Calculated properties

Crystal  Symmetry  Theory  B0 [GPa]
Rb2YScS4  No. 164  DFT (PBEsol)  49
Cu2InGaSe4  No. 82  DFT (r2SCAN)  27